Ba₂GaTaO₆ (space group #166) / r2SCAN meta-GGA / electrons per atom (filled shells, Ba 5p) 5.9 / band centre from the valence band top (filled shells, Ba 5p) -10.41 eV / electrons per atom (filled shells, Ga 4s) 0.5 / band centre from the valence band top (filled shells, Ga 4s) -6.04 eV / electrons per atom (filled shells, Ga 4p) 0.8 / band centre from the valence band top (filled shells, Ga 4p) -3.67 eV
ZrIrGa₄ (space group #63) / r2SCAN meta-GGA / electrons per atom (filled shells, Ga 4p) 2.1 / band centre from the Fermi level (filled shells, Ga 4p) -4.11 eV